Simulation summary

crystal, space group, method, formation energy [eV per atom]
WAu5, Cmmm, PET-OMat-S (machine-learned potential), 0.34
In2BiSe, R-3m, LDA, -0.18